Calculated properties

Q: What does HSE06 give for oxygen vacancy near the a-La2O3/a-HfO2 interface (4.5 Å into the amorphous La2O3 from interface 2, at a site bonded to 4 La) (remark: one site in one model; this method missed its lab check)?
A: The isotropic La-139 hyperfine coupling of the atom with the most spin (charge state +1) is 340.0 MHz.